HfSTe, nanosheet | PBE+D3(BJ) | length of lattice vector a 3.673 Å | mean distance to the closest neighbouring atom 2.668 Å | vertical distance between the top and bottom atoms 3.405 Å
MoSeTe, nanosheet | PBE+D3(BJ) | length of lattice vector a 3.392 Å | mean distance to the closest neighbouring atom 2.600 Å | vertical distance between the top and bottom atoms 3.498 Å
SnSe2, nanosheet, two layers, parallel, Se over Sn | PBE+D3(BJ) | length of lattice vector a 3.829 Å | mean distance to the closest neighbouring atom 2.728 Å | vertical distance between the top and bottom atoms 9.437 Å | vertical separation of the two layer centers 6.240 Å
orthorhombic FeCoB2 (space group Pmn2_1) | DFT-PBE | length of lattice vector a 2.991 Å | b 5.317 Å | lattice constant c 3.959 Å | ρ 7.196 g/cm^3 | mean distance to the closest neighbouring atom 1.960 Å | average distance between Co and its 7 nearest neighbours 2.112 Å
SbNbC2, nanosheet, two layers, parallel, Sb over Nb | PBE+D3(BJ) | length of lattice vector a 3.411 Å | mean distance to the closest neighbouring atom 2.099 Å | vertical distance between the top and bottom atoms 9.838 Å | vertical separation of the two layer centers 6.200 Å
PbZnO2 (space group P4mm) | rev-vdW-DF2 | length of lattice vector a 4.009 Å | lattice constant c 4.073 Å | ρ 7.726 g/cm^3 | mean distance to the closest neighbouring atom 2.118 Å | average distance between Pb and its 4 nearest neighbours 2.374 Å
BiSbS3, nanosheet, two layers, turned 180°, S over S | PBE+D3(BJ) | length of lattice vector a 3.932 Å | mean distance to the closest neighbouring atom 2.733 Å | vertical distance between the top and bottom atoms 16.65 Å | vertical separation of the two layer centers 10.07 Å
monoclinic GeSiO4 (space group P2_1) | DFT-PBEsol | length of lattice vector a 4.975 Å | b 5.014 Å | lattice constant c 7.020 Å | ρ 3.123 g/cm^3 | β (conventional cell) 90.22 ° | average distance between Si and its 4 nearest neighbours 1.635 Å
WMoRu6 (space group P-6m2) | DFT-PBE | length of lattice vector a 5.499 Å | lattice constant c 4.361 Å | ρ 12.89 g/cm^3 | mean distance to the closest neighbouring atom 2.697 Å | average distance between Ru and its 12 nearest neighbours 2.723 Å
NbSSe, nanosheet, two layers, parallel, Se over S | PBE+D3(BJ) | length of lattice vector a 3.366 Å | mean distance to the closest neighbouring atom 2.508 Å | vertical distance between the top and bottom atoms 9.805 Å | vertical separation of the two layer centers 6.558 Å
GeBi2SeTe3, nanosheet | rVV10 | length of lattice vector a 4.313 Å | mean distance to the closest neighbouring atom 3.014 Å | vertical distance between the top and bottom atoms 11.41 Å
Pb2CGe (space group P63mc) | DFT-PBE | length of lattice vector a 4.101 Å | lattice constant c 14.12 Å | ρ 8.057 g/cm^3 | mean distance to the closest neighbouring atom 2.455 Å | average distance between Ge and its 4 nearest neighbours 2.721 Å